Sr2CuTeO6 (space group I4/m), bands: r2scan
functional: DFT (r2SCAN)
width W of the frontier d bands: 0.67 eV
strongest hopping in the frontier d bands: 0.064 eV
spread of the frontier d orbitals' levels: 0.00 eV